First-principles data

We ran r2SCAN+SOC on a neutral Sn-on-Ag antisite in MgAg2Sn (P4/mmm) (32-atom cell, from the pure elements) (remark: doubtful: it includes the strain energy of another functional's geometry) and found that its ΔE<sub>f</sub> is 0.79 eV.

When YZr4N4 (I4/m) is calculated with PBEsol, the incompressibility is 203 GPa.

We ran r2SCAN on FrK2Ag3Bi2 (R-3m) and found that its average volume per atom is 34.6 Å^3/atom.

We ran HSE12s on Al on the In site (AlIn) in tetragonal Ba<sub>4</sub>In<sub>2</sub>Zn (I4/mmm) (1 in 8) and found that its D(E) averaged from about 0.4 eV below to about 0.4 eV above E<sub>F</sub> is 0.849 states/eV per atom.